Simulation summary

pristine molybdenum (110) substrate, surface Mo atom (bonded to 10 Mo, and to 2 C and Hf of the adsorbate; 0.3 Å above the adsorbate-free surface's top heavy atom) beside intact adsorbed HfCp(NMe2)3, surface coverage 0.89 nm⁻²
functional: PBEsol ΔSCF on r²SCAN+rVV10 geometries
remark: its lab check passed, but had no case like this; partly dissociated, with a bond stretched by over 18%
Mo 3d5/2 BE (vs. EF, one-point calibration to experiment): 228.01 eV
ΔEB(Mo 3d5/2) relative to the substrate line: 0.11 eV

AlN(0001) with three OH and one H₂O per four outermost Al atoms, one on each, Mo atom (bonded to 2 O and 2 Cl, and to O of the surface) of intact adsorbed MoO2Cl2, surface coverage 1.00 nm⁻²
functional: PBEsol ΔSCF on r²SCAN+rVV10 geometries
remark: its lab check passed, but had no case like this; the slab has an unscreened polarization field; the surface is metastable, as it has a lower form; the slab's own field lowers the top's lines by roughly 0.55 eV against the substrate's; its calibration, in a metal, may not carry over; less sure, as electrons probably drifted into a level that the hole pulls down; functionals disagree widely; less sure for a transition metal in a compound
binding energy Eb of the molybdenum 3d5/2 level with respect to the vacuum level of the surface without adsorbates (calibrated to one measured line): 237.18 eV

pristine nickel (111) substrate, Mo atom (in ClMoO2; bonded to 2 O and Cl, and to Ni of the surface) of reacted MoO2Cl2 (split into ClMoO2 (on Ni) and Cl (on Ni)), surface coverage 1.20 nm⁻²
functional: PBEsol ΔSCF on r²SCAN+rVV10 geometries
remark: its lab check passed, but had no case like this; its calibration, in a metal, may not carry over; other products may be lower; less sure for a transition metal in a compound
Mo 3d5/2 BE (vs. EF, one-point calibration to experiment): 229.27 eV

Mo(110)/amorphous SiO₂/Mo(110) with an excess of 1.8 O atoms nm⁻², Mo atom (bonded to 1 O at 2.38 Å, 1 B at 2.44 Å and 9 Mo at 2.61 to 3.19 Å; bonded to the added B; in the electrode's outer plane) at interstitial B (1.7 Å into the amorphous SiO2 from the electrode's outer plane) in a stack
functional: LAK ΔSCF on r²SCAN geometries
remark: atoms' shifts narrowly missed their lab check; one small model of the interface; the stack has a lower, rebuilt form; includes a wider rearrangement of the stack
Fermi-level-referenced Mo 3d5/2 binding energy (calibrated with one measured line): 228.02 eV
Mo 3d XPS peak shift on the binding-energy scale, measured from the mean position inside the defect-free electrode: -0.10 eV